DFT-r2SCAN run on Be5CuZr3 in P-62m, No. 189 finished: cell volume per atom = 14 Å³ per atom
DFT-r2SCAN run on Li4SrCa3Al4N8 in P1 finished: G = 90 GPa, elastic modulus = 213 GPa
DFT-r2SCAN run on In5PdPa in P4/mmm, No. 123 finished: G = 40 GPa, elastic modulus = 103 GPa
DFT-r2SCAN run on Mo4Zr3Hf3N6S8Br6 in P3, No. 143 finished: cell volume per atom = 20 Å³ per atom
DFT-HSE06 run on Mg3Cs2O4 in Ibam, No. 72 finished: calculated minimum direct band gap = 4.80 eV, calculated band-gap energy (incl. SOC) = 4.80 eV, calculated density = 4.21 g/cc, formation energy ΔEcp relative to the most competing phases = 99 meV atom⁻¹
DFT-r2SCAN run on Nb6CeLa4CaO24 in P-1, No. 2 finished: compression modulus = 96 GPa
DFT-r2SCAN run on LaB2C in Pmma, No. 51 finished: ΔEf = -0.5 eV/atom
r²SCAN+rVV10 run on Bi4NbBa4 in P42/nmc, No. 137 finished: compression modulus = 31 GPa